{"compound": "Lu2Ru2O7", "space_group": "Fd-3m", "system": "Mo substituting for Ru, 1 in 8", "method": "HSEsol", "total spin magnetic moment of the cell [μB]": 14, "largest atomic spin magnetic moment [μB]": 1.395}
{"compound": "Ti2VMo2", "space_group": "R-3m", "system": "(0001) surface, 9.0 Å film", "method": "HSE06", "vacuum work function [eV]": 3.37}
{"compound": "Pt-Au-Ag compound Pt2AuAg3", "space_group": "#164", "system": "(0001) surface, 14.1 Å slab", "method": "vdW-DF-cx", "remark": "doubtful", "mean density of states in a window of roughly ±0.2 eV centred on E_F [states/eV per atom]": 0.386}
{"compound": "Sc2BiS", "space_group": "R-3m", "system": "Cl substituting for S, 1 in 7", "method": "PET-MAD-S 1.6 (machine-learned potential)", "substitutional energy [eV]": 1.34}